DFT results

- Ti substituting for Si at the asymmetric 82° grain boundary (-1 3 -2)/(-1 0 1) in C54 TiSi2, lowest arrangement found, 9.93 antisite atoms per nm², with a the shortest axis and c the longest: RPBE (remark: not checked against measurements; a lower structure may exist; may depend on the cell's size) ⟨E_seg⟩ per antisite atom (bulk TiSi2 substitutional reference, negative if bound) -1.22 eV